underdense amorphous InGaZnO4 of density 5.53 g/cm³, O atom (bonded to 2 In and 1 Ga; 3.97 Å from the defect) at interstitial H (charge +1; as a hydroxyl; nearest metals Ga at 2.4 Å, In at 2.7 Å, Ga at 2.8 Å, Zn at 2.9 Å and In at 3.5 Å)
functional: LAK on r2SCAN geometries
remark: such values missed their lab check; a learned potential made the glass
quadrupole coupling C_Q of ¹⁷O: 3.83 MHz